{"compound": "Cu3AuO4(20-21)", "space_group": "P-6m2", "method": "r²SCAN", "γ_surf [J/m^2]": 0.93}
{"compound": "Tl2CuVTe4", "space_group": "Fddd", "system": "(021) surface", "method": "r2SCAN+rVV10", "remark": "perhaps lowered by a distortion", "γ_surf [J/m^2]": 0.25}